## orthorhombic La4SbO4I [Cmmm]
DD-r2SCANH with spin-orbit coupling results
theoretical bandgap energy: 2.49 eV

## rhombohedral Sr9Nb7O24 [R-3]
r2SCAN results
remark: the magnetic order is undecided
net magnetization: 0.01 μ_B/atom

## NiIr [R-3m]
r2SCAN results
remark: the magnetic order is undecided
maximum on-site magnetic moment: 0.89 μ_B
μ0M: 0.59 T
Fermi-level spin polarization magnitude: 18 %
FM stabilisation energy against the most favourable competing order: 3 meV per magnetic atom

## hexagonal ScCo6In4Ga2 [P6/mmm]
PBEsol results
remark: the magnetic order is undecided
net magnetization: 0.00 μ_B/atom

## cubic TiTa3C4 [Pm-3m]
r2SCAN results
net magnetization: 0.00 μ_B/atom

## Cu2MgZrS4 [I-4], (101) surface
r2SCAN results
surface energy: 0.49 J/m2

## rhombohedral lithium tetrafluoroberyllate [R-3]
HSE06 results
theoretical bandgap energy: 10.10 eV

## MnBe4Al [P-6m2]
derived from the RPA on the volume (on r2SCAN's orbitals) results
density (RPA): 3.49 g/cm3

## trigonal YSi2N3 [P-31m]
r2SCAN results
crystallographic density Dx: 4.06 g/cm3
energy relative to competing phases: 126 meV per atom
cohesive energy: 5.96 eV per atom

## tetragonal tetrairon mononitride [I4/mmm]
PBEsol results
G-modulus: 79 GPa
E-modulus: 209 GPa
expt.: Fe4N (γ', Pm-3m): Young's modulus 159 GPa

## monoclinic LaAuS [C2/m]
r2SCAN+rVV10 results
formation energy from the elements: -1.54 eV per atom

## orthorhombic NbCrSn4(010) [F222]
PBEsol results
E_vac − EF: 4.25 eV

## PbSe2 [Pa-3]
r2SCAN with spin-orbit coupling results
E_inv (r2SCAN, negative for inverted bands): 0.12 eV

## PrPtSi [P-6m2], no spin
r2SCAN results
crystallographic density Dx: 9.21 g/cm3
D(EF): 0.644 per eV per atom

## orthorhombic Ti5SiSb2 [Pnma]
r2SCAN results
formation energy from the elements: -0.64 eV per atom

## orthorhombic Zn3SnO5 [Pmn21]
r2SCAN+rVV10 results
volume: 11.7 Å³/atom